Calculated properties

1. N_O defect near the Al2O3-on-Al0.25Ga0.75N(0001) interface, 4.7 Å deep in a-Al2O3 on Ga-face Al0.25Ga0.75N (0001), interface 1, 3 Al neighbours: r²SCAN (remark: one site in one model; the same calculation in HSE06 missed its lab check) transition level above valence band of Al0.25Ga0.75N (0/-1) 0.83 eV